First-principles data

InAl<sub>5</sub>As<sub>6</sub> (indium aluminum arsenide) [R3], neutral In<sub>i</sub>, 24-atom cell, from the pure elements by PBEsol+D3 (remark: doubtful: it includes the strain energy of another functional's geometry) => E<sub>f</sub> 3.15 eV